| formula | space group | case | method | remark | zero-field splitting D (spin-spin part only) [MHz] | size of the zero-field splitting E (spin-spin part only) [MHz] |
|---|---|---|---|---|---|---|
| 4H-silicon carbide | P63mc | P-C pair (P_Si–C_i), 4H, q = +1, S = 1, Si(h) site, approx. Cs symmetry | DD-PBE0 on HSE06 geometries | such values missed their lab check; not corrected for spin contamination; values under 150 MHz may be the supercell's | 1854 | 111 |
| MgO (magnesia) | - | C at the O position (C_O), q = 0, S = 1, approximate D_3d symmetry | HSE06 | such values missed their lab check; not corrected for spin contamination | 20711 | 0.00 |
| Si (silicon) | - | C-C pair (C_Si–C_i), charge state 0, spin state S = 1, symmetry close to D_2d | DD-PBE0 on HSE06 geometries | such values missed their lab check; not corrected for spin contamination | -383 | 0.00 |
| alpha-quartz SiO2 | P3221 | C on O's site next to Mg on Si's site, charge 0, spin 1, about C1 symmetry | HSE06 | such values missed their lab check; the ground state is unsure; not corrected for spin contamination | 24438 | 682 |